Calculated properties

Nb7Rh6 (#166)
functional: SevenNet-0 (machine-learned potential)
remark: without LO-TO splitting
highest zone-center phonon frequency: 283 cm-1

Ag5Te2Se (#15)
functional: GGA-PBEsol
remark: without LO-TO splitting
highest zone-center phonon frequency: 217 cm-1

Ca2PdCuAl4 (#38)
functional: GGA-PBEsol
remark: without LO-TO splitting
highest zone-center phonon frequency: 326 cm-1

InAl2AsSb2 (Imm2)
functional: WC
remark: without LO-TO splitting
highest zone-center phonon frequency: 347 cm-1

Pd2AuGa2 (#127)
functional: PET-OMat-S (machine-learned potential)
remark: without LO-TO splitting
highest zone-center phonon frequency: 230 cm-1

Hg4ZnSe2Te3 (#44)
functional: Stillinger-Weber (force field)
remark: without LO-TO splitting
highest zone-center phonon frequency: 288 cm-1

Ca2AgN (#63)
functional: PET-OMAD-S (machine-learned potential)
remark: without LO-TO splitting
highest zone-center phonon frequency: 459 cm-1

Sr3PbTe4 (#123)
functional: PET-OMAD-S (machine-learned potential)
remark: without LO-TO splitting
highest zone-center phonon frequency: 131 cm-1